Calculated properties

DFT (r2SCAN) predicts that Cu2MoNi4 in Cmmm has a width of the hyperbolic frequency range of 0.00 eV and an average interband contribution to Im(ε) in the 800–2500 nm range of 58.
DFT (r2SCAN) predicts that NNiPdSr2 in P4/mmm has a width of the hyperbolic frequency range of 0.81 eV and an average interband contribution to Im(ε) in the 800–2500 nm range of 9.9.